Calculated properties

Bi₃SbS₆ (space group Cmc2₁) by r2SCAN+rVV10 → formation energy -0.33 eV per atom
Cs₃U₂Ge₂O₁₁ (space group P2₁/c) by r2SCAN+U → formation energy -2.65 eV per atom
KBa2MnCl8 (space group P-1) by r2SCAN+U+rVV10 → formation energy -2.23 eV per atom
Nb₄Co₂N (space group Fd-3m) by r2SCAN → formation energy -0.53 eV per atom